Simulation summary

[r2SCAN+rVV10] coherent epitaxial Nb film on W(100) (remark: this method missed its lab check on wetting; the slab's magnetism may be an artefact): ΔE per atom for adding monolayer 1 from unstrained bulk metal (< 0 for wetting) = -1.02 eV, energy change per atom on transferring metal from its unstrained bulk to monolayer 2 = -0.06 eV, energy change per atom on transferring metal from its unstrained bulk to monolayer 3 = -0.09 eV, excess surface energy of the monolayer-covered substrate over the bare substrate, bulk-metal reference = -1.63 J/m^2, E_b(1 ML) = (E_slab + N E_atom − E_ML/slab)/N = 7.78 eV, subsurface burial energy of the first monolayer, per atom (negative if burial is favored) = 0.99 eV
[r²SCAN] polar orthorhombic (Pca21) HfO2 with Be on 3.12% of the cation sites and compensating vacancies on 1.56% of the O sites, (001) film at 0% biaxial strain, one quasi-random Hf31BeO63 cell (remark: not checked against measurements): unit-cell parameter a = 5.248 angstrom, unit-cell parameter b = 5.045 angstrom, unit-cell parameter c = 5.050 angstrom